TiZrTe4 (space group C2/m, monoclinic), +2.4% uniaxial strain along [100]
functional: rev-vdW-DF2
DOS near E_F (about ±0.2 eV): 0.415 states/eV per atom

CuLaTe (space group P4/nmm, tetragonal), on the lattice of LaAuTe
functional: r2SCAN
DOS near E_F (about ±0.2 eV): 0.138 states/eV per atom

La3PAs2 (space group Immm)
functional: rev-vdW-DF2
DOS near E_F (about ±0.2 eV): 0.111 states/eV per atom

TiPdNiIn (space group F-43m)
functional: r2SCAN
DOS near E_F (about ±0.2 eV): 0.818 states/eV per atom
mean Fermi velocity ⟨v_F⟩: 3.228 10⁵ m/s

Ni2Mo3V3 (space group R32, rhombohedral)
functional: LDA
DOS near E_F (about ±0.2 eV): 1.538 states/eV per atom
maximum local spin moment: 0.001 μB

PtCu3Mo4 (space group Cmm2, orthorhombic)
functional: r2SCAN+SOC
DOS near E_F (about ±0.2 eV): 0.609 states/eV per atom

Zr2C (space group R-3m)
functional: PBEsol
DOS near E_F (about ±0.2 eV): 0.508 states/eV per atom
mean Fermi velocity ⟨v_F⟩: 3.949 10⁵ m/s
orientationally averaged unscreened plasma frequency: 3.854 eV
basal-plane Drude plasma energy ħω_p: 4.196 eV
c-axis Drude plasma frequency: 3.058 eV
ρ × λ (directional average): 14.99 10⁻¹⁶ Ω m²

GaAgHf (space group P-6m2, hexagonal), on the lattice of HfAgSi
functional: rev-vdW-DF2
DOS near E_F (about ±0.2 eV): 0.497 states/eV per atom
mean Fermi velocity ⟨v_F⟩: 4.956 10⁵ m/s

Ba3Y (space group P4/mmm)
functional: r2SCAN
DOS near E_F (about ±0.2 eV): 1.311 states/eV per atom
orientationally averaged unscreened plasma frequency: 2.409 eV
basal-plane Drude plasma energy ħω_p: 2.434 eV
c-axis Drude plasma frequency: 2.357 eV
ρ × λ (directional average): 26.75 10⁻¹⁶ Ω m²
basal-plane ρλ: 27.09 10⁻¹⁶ Ω m²

VHf3P4 (space group P3m1, trigonal), on the lattice of Hf3TiP4
functional: PBEsol
DOS near E_F (about ±0.2 eV): 0.576 states/eV per atom
spin polarization ratio near the Fermi energy: 21.49 %
maximum local spin moment: 0.205 μB

MgLaGa2 (space group P4/mmm)
functional: optPBE-vdW
DOS near E_F (about ±0.2 eV): 0.513 states/eV per atom
G_Hill: 31.80 GPa
Young's modulus E in the Hill approximation: 78.50 GPa
stiffness matrix element C11: 83.61 GPa
stiffness matrix element C12: 16.95 GPa
stiffness matrix element C13: 39.62 GPa

AlCuRu4Mo2 (space group R-3m, rhombohedral)
functional: r2SCAN+SOC
DOS near E_F (about ±0.2 eV): 0.228 states/eV per atom

RbCO3 (space group R-3c, rhombohedral), -3.6% biaxial strain in the (11-20) plane
functional: LDA
remark: doubtful: the average over energy may be far from the value at the Fermi level itself, and can even change the other way
DOS near E_F (about ±0.2 eV): 1.095 states/eV per atom

AgPtW (space group P4/nmm, tetragonal), -1.2% biaxial strain in the (001) plane
functional: TM
DOS near E_F (about ±0.2 eV): 0.440 states/eV per atom
strain energy E_s: 6.328 meV atom⁻¹
mean in-plane normal stress in the tension-positive convention: -5.153 GPa

MgScRh (space group I4mm)
functional: WC
remark: doubtful
DOS near E_F (about ±0.2 eV): 0.321 states/eV per atom
mean Fermi velocity ⟨v_F⟩: 2.547 10⁵ m/s

Ni4W (space group I4/m, tetragonal), +2% uniaxial strain along [100]
functional: r2SCAN+SOC
DOS near E_F (about ±0.2 eV): 0.845 states/eV per atom
strain energy E_s: 2.614 meV atom⁻¹
uniaxial tensile stress (negative in compression): 3.897 GPa

Zn8Mo (space group I4/mmm, tetragonal), on the lattice of MoPd8
functional: PBEsol
DOS near E_F (about ±0.2 eV): 0.475 states/eV per atom

AlCr3 (space group Fm-3m, cubic)
functional: WC
remark: doubtful
DOS near E_F (about ±0.2 eV): 0.261 states/eV per atom
mean Fermi velocity ⟨v_F⟩: 2.273 10⁵ m/s
spin polarization ratio near the Fermi energy: -65.11 %
maximum local spin moment: 2.503 μB

In3AuP4 (space group I-42m)
functional: MS-PBEl
DOS near E_F (about ±0.2 eV): 0.518 states/eV per atom

Tl2Pt3Sr (space group P6/mmm, hexagonal)
functional: rSCAN
DOS near E_F (about ±0.2 eV): 0.271 states/eV per atom

Ti4Ta2CN2 (space group C2, monoclinic)
functional: r2SCAN
DOS near E_F (about ±0.2 eV): 0.638 states/eV per atom

beryllium telluride (space group Fm-3m, cubic)
functional: MGGAC
DOS near E_F (about ±0.2 eV): 0.185 states/eV per atom
mean Fermi velocity ⟨v_F⟩: 5.729 10⁵ m/s

V5Ge (space group Cmmm, orthorhombic), on the lattice of V5Sn
functional: LDA
DOS near E_F (about ±0.2 eV): 1.036 states/eV per atom

YPd2AgGa2 (space group P-3m1)
functional: r2SCAN-L
DOS near E_F (about ±0.2 eV): 0.434 states/eV per atom